Calculated properties

monoclinic AgCuGa2Te2Se2 in C2, #5 by r2SCAN+rVV10 (remark: the crystal is unstable) → energy released on O2 uptake 6.08 eV per molecule